Simulation summary

Formula  Symmetry  Case  Method  Result
cubic GdHg  Pm-3m  (1 1 0) slab, 13.1-Å-thick slab  CHGNet 0.3.0 (machine-learned potential)  surface formation energy 0.45 J/m^2
hexagonal SrRhAs  P6_3/mmc  -  DFT-r2SCAN  lattice parameter along the a axis 4.180 Å; c-axis length 9.172 Å